Formula & Symmetry & Case & Theory & Remark & Result \\
\hline
Hf2MoMnAl2 & Amm2 & +2% biaxial strain parallel to (010), zero out-of-plane strain & PBE & - & N(E) within ~0.4 eV of EF 0.855 states/eV per atom; spin polarisation in the vicinity of the Fermi level -3.45 %; largest local magnetic moment (spin contribution) 2.697 μ_B; E(ε) − E(0) 13.10 meV per atom; average in-plane stress (tensile positive) 6.016 GPa \\
Zr3Ti4N7 & Immm & -3% biaxial strain parallel to (100), zero out-of-plane strain & PBEsol & - & N(E) within ~0.4 eV of EF 0.356 states/eV per atom \\
RhCo3Ni4Al8 & P4/mmm & - & r²SCAN & - & N(E) within ~0.4 eV of EF 0.498 states/eV per atom \\
TaSnPt2Te8 & P2/m & - & r2SCAN+rVV10 & - & N(E) within ~0.4 eV of EF 0.512 states/eV per atom \\
Au3Ag4In5 & Cm & -2.25% biaxial strain in the (010) plane, other dimensions held & optB88-vdW & - & N(E) within ~0.4 eV of EF 0.296 states/eV per atom; average in-plane stress (tensile positive) -4.229 GPa \\
TaMoN2 & P-6 & ε_[11-20] = +2%, uniaxial & PBE & - & N(E) within ~0.4 eV of EF 0.468 states/eV per atom; E(ε) − E(0) 3.947 meV per atom; σ_uniaxial (tensile > 0) 5.686 GPa \\
SnMoS4 & P2_1/m & -0.5% (001) biaxial strain & vdW-DF-C09 & - & N(E) within ~0.4 eV of EF 0.256 states/eV per atom \\
CuPdOSe & Cm & - & r²SCAN & - & N(E) within ~0.4 eV of EF 0.567 states/eV per atom \\
GeZr2NbO8 & P-4m2 & keeping the HfZr2NbO8 lattice & PBEsol & doubtful & N(E) within ~0.4 eV of EF 0.208 states/eV per atom \\
In2Al4N5Sb & P3m1 & +2% (0001) biaxial strain & LDA & - & N(E) within ~0.4 eV of EF 0.124 states/eV per atom; E(ε) − E(0) 11.04 meV per atom; average in-plane stress (tensile positive) 6.056 GPa \\
MgIn & Pm-3m & - & r²SCAN & - & N(E) within ~0.4 eV of EF 0.347 states/eV per atom \\
TaNbRu2 & P4mm & at 2 GPa & WC & doubtful: the average over energy may be far from the value at the Fermi level itself, and can even change the other way & N(E) within ~0.4 eV of EF 0.857 states/eV per atom \\